Computed values

BeZn3Se3Te in P3m1; LDA (remark: doubtful: it includes the strain energy of another functional's geometry); ΔEf: -0.5 eV atom⁻¹
rhombohedral LaRbK2I6 in R3, #146; r2SCAN; ΔEf: -1.9 eV atom⁻¹
Zn4Pd2GaAl in P-6m2; HSE06 (remark: doubtful: it includes the strain energy of another functional's geometry); ΔEf: -0.5 eV atom⁻¹
monoclinic ordered In0.75Ga0.25As0.5Sb0.5 in Cm, #8; LDA; ΔEf: -0.1 eV atom⁻¹
triclinic HgHI in P1, #1; LDA (remark: doubtful: it includes the strain energy of another functional's geometry); ΔEf: -0.3 eV atom⁻¹
cubic AlTl2AgF6 in Fm-3m, #225; WC (remark: doubtful: it includes the strain energy of another functional's geometry); ΔEf: -2.4 eV atom⁻¹
orthorhombic Zn2MgSe3 in Cmc21, #36; SevenNet-l3i5 (machine-learned potential); ΔEf: -0.9 eV atom⁻¹
tetragonal Cd3BeSe4 in I-42m, #121; PBEsol+D3(BJ); ΔEf: -0.5 eV atom⁻¹